DFT results

We ran HSE06 ΔSCF on r2SCAN+rVV10 geometries on a surface Zr atom (bonded to 6 O, and to F of the adsorbate; 1.4 Å below the adsorbate-free surface's top heavy atom) beside intact adsorbed hexafluoroacetylacetone (enol) on bare monoclinic ZrO2(-111) (coverage 0.75 per nm²) (remark: its lab check passed, but had no case like this; its calibration, in a metal, may not carry over; at best metastable, as a reacted form is lower; less sure for a transition metal in a compound) and found that its Zr 3d5/2 XPS peak position on a binding-energy scale zeroed at the adsorbate-free surface's vacuum level and calibrated with one measured line is 186.95 eV.